First-principles data

Calculations on fcc Cu Σ5(310)[001] STGB (Cl on a host site at the boundary) (boundary area 0.20 nm² per chlorine atom, laterally clamped tension normal to the boundary at 0 K, bicrystal with 40 sites, least width 3.6 Å, boundary spacing 12 Å, clean bicrystal length as gauge length, tension counted positive) with DFT (r2SCAN) yield a σ_nn(ε = 0%) of -6.2 GPa, a σ_nn(ε = 3%) of -0.6 GPa, a σ_nn(ε = 6%) of 3.9 GPa, a σ_nn(ε = 9%) of 7.5 GPa and a σ_nn(ε = 12%) of 8.7 GPa.